DFT results

Crystal	Space group	System	Method	Remark	Result
Ge2Sb4Se3Te5	Pm	Bi substituting for Sb (site 4 of 4), 1 in 8	LDA	-	theoretical energy gap between occupied and unoccupied states 0.118 eV
antifluorite Mg2Sn	Fm-3m	(111) surface, 15.6 Å film	optB88-vdW	-	valence band maximum below the vacuum level 3.03 eV
Sn2SO	-	atomically thin sheet	PBEsol	doubtful	EA 3.71 eV
SrAuSi3	I4mm	Ag substituting for Au, 1 in 5	r²SCAN	doubtful: it includes the strain energy of another functional's geometry	energy of substitution 1.00 eV